Computed values

Task: estimate the transition-state theory on r²SCAN+rVV10 result for the reaction [C6H6N]* + MoO2Cl2 → Cl* + [C6H6N]MoO2Cl at a full inhibitor layer of aniline (bound by aniline + OH* → C6H6N* + H2O; 4.9 per nm²) on hydroxylated wurtzite ZnO(0001), with 5.6 bridging OH per nm² (1.44 nm² cell, gas at 10 Pa) (remark: not checked against measurements; from a constrained structure, not a true saddle; the polar slab has an unscreened field; the top is only an upper limit; the top may be a constrained point on the way into the layer; with estimated vibrations).
Answer: log10(ν / s⁻¹) of the reaction out of the adsorbed state at 400 °C 11.1

Q: What does optB88-vdW//r²SCAN+rVV10 give for the reaction [C3H4F3S]* + MoCl5 → Cl* + [C3H4F3S]MoCl4* at a full inhibitor layer of CF3C2H4SH (bound by CF3C2H4SH → C3H4SF3* + ½ H2; 6.1 per nm²), less one molecule per cell, on bare W(110) surface (1.48 nm² cell) (remark: not checked against measurements; the reference layer relaxed to a lower form; the top may be a constrained point on the way into the layer)?
A: The saddle-point energy relative to the isolated reactants is 0.59 eV.

Task: estimate the r²SCAN+rVV10 result for the reaction butanal → butanal* (bound by its C and its O, with one of the surface's OH pulled off it and onto the C in the product's settled form) on amorphous Al2O3 with 7.2 OH per nm² (1.11 nm² cell) (remark: this method missed its lab check on barriers; one patch of a glass that a learned potential made; the slab has a lower form).
Answer: saddle-point energy relative to the isolated reactants 0.22 eV

Task: estimate the optB88-vdW//r²SCAN+rVV10 result for a full inhibitor layer of butylphosphonic acid (bound by BuPO3H2 → PC4H10O3* + ½ H2) on bare cubic TaN(100), distorted (1.54 nm² cell, 5.2 molecules per nm²) (remark: r2SCAN+rVV10 missed its lab check on layers' densities and losses; its electronic state is in doubt; r2SCAN+rVV10's magnetism here may be an artefact).
Answer: mean per-molecule reaction energy (ΔE) -4.16 eV

Task: estimate the transition-state theory on r²SCAN+rVV10 result for bis(2,4-dimethylpentadienyl)ruthenium adsorbed on a full inhibitor layer of aniline (bound by aniline → C6H6N* + ½ H2; 5.4 per nm²), less one molecule per cell, on bare Cu(111) (1.48 nm² cell, gas at 10 Pa) (remark: not checked against measurements; with estimated vibrations).
Answer: log₁₀ of the equilibrium fractional surface coverage of the undissociated molecule at 250 °C, reactions excluded -10.3

Q: What does transition-state theory on ωB97M-V//r²SCAN+rVV10 give for the reaction Cl* + Hf(OtBu)4 → OtBu* + HfCl(OtBu)3 (Hf(OtBu)4 = tetrakis(tert-butoxo)hafnium) on chlorinated monoclinic HfO2(-111), with 2.3 terminal Cl and 6.9 bridging Cl per nm² (1.31 nm² cell, gas at 10 Pa) (remark: r2SCAN+rVV10 missed its lab check on sticking probabilities; a higher saddle may lie on the way; crowded by its periodic images; includes the strain of a crowded layer)?
A: The log10 of net reaction events per site per second at 150 °C, disregarding competing reactions is -20.6, the log10 of net reaction events per site per second at 250 °C, disregarding competing reactions is -17.9, the log10 of net reaction events per site per second at 350 °C, disregarding competing reactions is -16.1 and the log10 of net reaction events per site per second at 450 °C, disregarding competing reactions is -14.8.

Task: estimate the rev-vdW-DF2//r²SCAN+rVV10 result for the reaction C5H7O2* + H2O → Hacac + OH* at a full inhibitor layer of acetylacetone (enol) (bound by Hacac + OH* → C5H7O2* + H2O; 2.5 per nm²) on disordered RuO2 layer on Ru(0001), with 3.8 OH per nm² (a model of ruthenium's native oxide) (1.57 nm² cell) (remark: r2SCAN+rVV10 missed its lab check on layers' densities and losses; a higher saddle may lie on the way; an unconfirmed saddle; its electronic state is in doubt; one patch of a glass that a learned potential made; the saddle covers only an earlier part of the step).
Answer: ΔE‡ (from the adsorbed state) 1.12 eV and saddle-point energy relative to the isolated reactants 0.14 eV

Task: estimate the r²SCAN+rVV10 result for the reaction Mn(EtCp)2 → C14H17Mn* + H* (by C-H scission, on the surface's metal atoms; Mn(EtCp)2 = bis(ethylcyclopentadienyl)manganese) on bare TiN(100) (1.16 nm² cell) (remark: not checked against measurements; the gas's spin state is unsure; the product is barely a minimum).
Answer: reaction energy from the separated reactants to the adsorbed products -1.28 eV